Computed values

Within hybrid DFT (HSE06), Nb3SBr6Cl [P3m1] is found to have a theoretical smallest valence-to-conduction band separation at the same k-point of 1.61 eV and a theoretical band gap including spin-orbit coupling of 1.61 eV.